Calculated properties

When an O atom (bonded to 2 In and 1 Zn; 2.68 Å from the defect) at an O vacancy holding two H (charge +2; as one H on metal and a hydroxyl; the missing O was bonded to 2 In and 2 Zn; nearest metals Zn at 1.9 Å, In at 2.1 Å, Zn at 2.6 Å, In at 3.0 Å and In at 3.6 Å) in amorphous In-Zn-O with In:Zn = 1:1 is calculated with HSE06 on r²SCAN geometries (remark: such values missed their lab check; a learned potential made the glass), the C_Q (e²qQ/h) of ¹⁷O is 2.60 MHz.
We ran HSE06 ΔSCF on r²SCAN+rVV10 geometries on an O atom (bonded to C) of intact adsorbed RuCpEt(CO)2 on hydroxylated monoclinic HfO2(-111), with 2.3 terminal OH and 2.3 bridging OH per nm² (coverage 0.76 per nm²) (remark: its lab check passed, but had no case like this) and found that its O 1s core-level binding energy (CLBE, from the surface's pre-adsorption vacuum level, aligned to one measured peak) is 538.91 eV and its O 1s binding energy shift relative to the substrate peak is 3.71 eV.
We ran harmonic transition-state theory on rev-vdW-DF2 on the reaction Sc(Me-amd)Cp2* → Sc(cyclo[CCHCHCHCH])(Me-amd)(Cp)* + H* on Al/Sc-terminated Al3Sc(111) precovered with 2.0 (Cp) per nm² (2.03 nm² cell, Me-amd: N,N'-dimethylacetamidinate) (remark: this method missed its lab check on clean surfaces' barriers; any barrier to entering the layer is left out; may be too fast, as any rise to the separated fragments isn't counted) and found that its log10(reaction probability per collision from the gas) at 300 °C, site blocking by the layer ignored is -7.7.
We ran DFT-HSE06 on an O dangling bond (backed by one Si) with added H near the interface of SiO2 on Si(111) (model 2) (0.7 Å into the amorphous SiO2 from interface 2) (remark: one site in one model; shallow levels aren't counted; a lower structure may be missing) and found that its stable charge state throughout the Si band gap is 0.00 e.
We ran ωB97M-V/SMD//B3LYP-D4 on the aqueous GeH2(OH)-SeGeH3 + HBr reaction (Ge–Se cleavage, GeSe cluster model) (3 further explicit waters, etchant at 1 mol/L, its parts already together, direct path with no adduct) (remark: this method missed its lab check; the vibrations don't confirm a saddle) and found that its effective activation Gibbs energy at 25 °C (maximum rise above the lowest preceding minimum, reactants included) is 67.2 kJ mol⁻¹ and its log10 k (Eyring, per bond, k in s⁻¹, 25 °C, 1 M preassociated etchant) is 1.0.
When a surface O atom (bonded to Ti, and to Al of the adsorbate; 0.1 Å below the adsorbate-free surface's top heavy atom) beside the adsorbed product of the step O-H* + AlMe2(OiPr) → O-AlMe(OiPr)* + CH4 on OH-terminated anatase TiO2(001) (4.7 terminal OH nm⁻²) (coverage 0.78 per nm²) is calculated with r²SCAN on r²SCAN+rVV10 geometries (remark: the real surface's full reconstruction is left out; the product may have lower forms), the O Bader charge (ground state) is -1.25 e and the net Bader charge of the core-ionized oxygen atom, core-hole charge included is -0.76 e.
We ran binary-encounter-Bethe (BEB) theory on G0W0 levels//ωB97X-D3(BJ) on gaseous BMe2(NHtBu) (name: (tert-butylamino)dimethylborane) (remark: not checked against measurements) and found that its Maxwellian electron-impact ionization rate coefficient at T_e = 2 eV is 3.9e-16 m³/s, its Maxwellian electron-impact ionization rate coefficient at T_e = 3 eV is 3.7e-15 m³/s, its Maxwellian electron-impact ionization rate coefficient at T_e = 5 eV is 2.7e-14 m³/s and its Maxwellian electron-impact ionization rate coefficient at T_e = 10 eV is 1.5e-13 m³/s.
When an O atom (bonded to 3 In and 1 Zn; 2.80 Å from the defect) at interstitial H (charge +1; as a hydroxyl; nearest metals Zn at 2.5 Å, In at 2.6 Å, In at 2.6 Å, Zn at 2.7 Å and In at 2.8 Å) in amorphous In-Zn oxide (In:Zn = 2:1) is calculated with DFT-r2SCAN (remark: not checked against measurements; a learned potential made the glass; without the cell's charged background, about 0.2 eV higher per unit of positive charge; with the core hole its sign may differ), the ΔE_B(O 1s, initial state) with respect to the pristine-film O average is 0.19 eV and the O 1s binding energy shift without final-state effects, relative to the same atom in the absence of the defect is -0.02 eV.
When As_Si-Pt_Si in diamond cubic silicon (net spin 1 μB at charge 0 and 2 μB at charge -1) is calculated with DD-r²SCAN (remark: the spin is unsure; such values missed their lab check), the Franck–Condon shift d_FC in charge state 0, from the geometry of charge state -1 is 0.12 eV, the Huang–Rhys factor S for relaxation in charge state 0 from the geometry of charge state -1 is 5.8, the effective phonon energy at charge 0, 0/-1 configuration coordinate is 21 meV, the Franck–Condon shift d_FC in charge state -1, from the geometry of charge state 0 is 0.12 eV, the Huang–Rhys factor S for relaxation in charge state -1 from the geometry of charge state 0 is 5.6 and the effective phonon energy at charge -1, 0/-1 configuration coordinate is 21 meV.
When intact adsorbed Ti(NMe2)4 on hydroxylated monoclinic ZrO2(-111), with 4.5 bridging OH per nm² (coverage 0.75 per nm²) is calculated with r²SCAN on r²SCAN+rVV10 geometries (remark: a bond of the surface opens), the ΔVL on adsorption with respect to the adsorbate-free substrate is -0.44 eV.
We ran ωB97M-V//r²SCAN+rVV10 on the reaction Zr* + 4 F* + 4 SiH4(g) → Zr vacancy + ZrH4(g) + 4 SiH3F(g) at a top Zr atom (originally bonded to 6 F) on a-ZrF4 (1.39 nm² cell) (remark: r2SCAN+rVV10 missed its lab check on which materials etch; one site of one small amorphous model) and found that its overall ΔE per removed atom is 7.74 eV.
When an H atom (of a hydroxyl; nearest O at 0.982 and 1.96 Å; its O has Ga at 1.89 Å (which has 4 O), Ga at 1.92 Å (4 O)) at interstitial H (charge +1; as a hydroxyl; nearest metals Ga at 2.4 Å, Ga at 2.5 Å, Ga at 2.6 Å, Zn at 2.9 Å and Zn at 3.1 Å) in amorphous Ga-Zn-O with Ga:Zn = 1:1 is calculated with DFT-r2SCAN (remark: such values missed their lab check, which had only other elements; a learned potential made the glass; includes a lasting rearrangement of the glass), the ²H quadrupole coupling constant C_Q is 0.242 MHz and the asymmetry parameter η of the electric field gradient tensor is 0.08.
We ran DFT-HSE06 on O vacancy with added H near the amorphous SiO2/amorphous InGaZnO4 interface (5.6 Å into the amorphous SiO2 from interface 2) (remark: one site in one model; a metastable level; the passivant doesn't stay bonded at the defect; its depth differs with its charge; this method missed its lab check) and found that its trap energy E_T − E_V for the +3/+2 transition, with respect to the a-InGaZnO4 valence band is 2.20 eV and its trap energy E_T − E_V for the +2/+1 transition, with respect to the a-InGaZnO4 valence band is 1.60 eV.
We ran DD-PBE0 on HSE06 geometries on Fe_Ga-Zn_Ga in hexagonal gallium nitride (charge 0, spin 2, about C1 symmetry, nucleus: Ga with 4 N at 1.94 to 1.97 Å, 3.21 Å from the atom with the most spin) and found that its ⁶⁹Ga quadrupolar coupling constant C_Q is 9.26 MHz and its net spin within the atom's Voronoi cell is 0.012 electrons.
We ran LAK on r²SCAN geometries on an O atom (bonded to 3 Ga; 3.50 Å from the defect) at an O vacancy (charge +2; the missing O was bonded to 3 Ga; nearest metals Ga at 1.9 Å, Ga at 2.2 Å, Ga at 2.8 Å, Ga at 3.0 Å and Ga at 3.3 Å) in amorphous In-Ga-O with In:Ga = 1:5 (remark: such values missed their lab check; a learned potential made the glass; includes a lasting rearrangement of the glass) and found that its C_Q (e²qQ/h) of ¹⁷O is 5.57 MHz.
When an O atom (bonded to C and Al, and to Cu of the surface; one of 2 alike) of intact adsorbed Al(OMe)3 on clean Cu(111) (coverage 1.14 per nm²) is calculated with PBEsol ΔSCF on r²SCAN+rVV10 geometries (remark: its lab check passed, but had no case like this), the O 1s BE (vs. E_F, one-point calibration to experiment) is 531.21 eV.